compound & symmetry & system & theory & remark & result & experimental value \\
\hline
scheelite-type VYO$_{4}$ & - & for T = 300 K & r2SCAN & - & lattice thermal conductivity 7.2 W/(m K); isotopically pure lattice thermal conductivity 7.3 W/(m K); lattice thermal conductivity in 100 nm grains 5.5 W/(m K); lattice thermal diffusivity 2.8 mm²/s; isochoric heat capacity 2.60 MJ/(m³ K); heat capacity weighted anharmonic linewidth percent of frequency 1.6 & VYO4 (I41/amd): thermal conductivity = 7 W/(m K) (single crystal, along a, undoped, approximate literature average) \\
rhombohedral NiBr$_{2}$ & R-3m, #166 & for T = 300 K & r2SCAN+U+rVV10 & - & lattice thermal conductivity 7.1 W/(m K); isotopically pure lattice thermal conductivity 7.2 W/(m K); lattice thermal conductivity in 100 nm grains 5.4 W/(m K); lattice thermal diffusivity 4.2 mm²/s; isochoric heat capacity 1.68 MJ/(m³ K); heat capacity weighted anharmonic linewidth percent of frequency 1.3 & - \\
ZrS & P4/nmm & at 600 K & r2SCAN & metallic, and in good metals electrons carry most of the heat; the lattice part leaves out scattering by electrons, so may be too high & lattice thermal conductivity 2.4 W/(m K); isotopically pure lattice thermal conductivity 2.4 W/(m K); lattice thermal conductivity in 100 nm grains 2.3 W/(m K); lattice thermal diffusivity 1.1 mm²/s; isochoric heat capacity 2.25 MJ/(m³ K); heat capacity weighted anharmonic linewidth percent of frequency 5.3 & - \\
rhombohedral SrBa$_{2}$TeO$_{6}$ & R-3, #148 & for T = 300 K & r2SCAN & - & lattice thermal conductivity (a) 0.86 W/(m K); lattice thermal conductivity (b) 0.86 W/(m K); lattice thermal conductivity (c) 0.89 W/(m K) & - \\
tetragonal BiSr$_{4}$PO & I4mm, #107 & for T = 300 K & r2SCAN+rVV10 & - & lattice thermal conductivity (a) 1.7 W/(m K); lattice thermal conductivity (b) 1.7 W/(m K); lattice thermal conductivity (c) 1.3 W/(m K) & - \\
CrV2S6 & P2/c & at 600 K & r2SCAN+rVV10 & - & lattice thermal conductivity 2.7 W/(m K); isotopically pure lattice thermal conductivity 2.7 W/(m K); lattice thermal conductivity in 100 nm grains 2.0 W/(m K); lattice thermal diffusivity 1.2 mm²/s; isochoric heat capacity 2.20 MJ/(m³ K); heat capacity weighted anharmonic linewidth percent of frequency 6.5 & - \\
Zn3Sn2O7 & Cmc21 & at 300 K & r2SCAN & - & lattice thermal conductivity (a) 5.6 W/(m K); lattice thermal conductivity (b) 6.2 W/(m K); lattice thermal conductivity (c) 5.9 W/(m K) & - \\
Cr2NiB2 & Immm & at 600 K & r2SCAN & - & lattice thermal conductivity 14 W/(m K); isotopically pure lattice thermal conductivity 14 W/(m K); lattice thermal conductivity in 100 nm grains 10 W/(m K); lattice thermal diffusivity 3.3 mm²/s; isochoric heat capacity 4.19 MJ/(m³ K); heat capacity weighted anharmonic linewidth percent of frequency 1.6 & - \\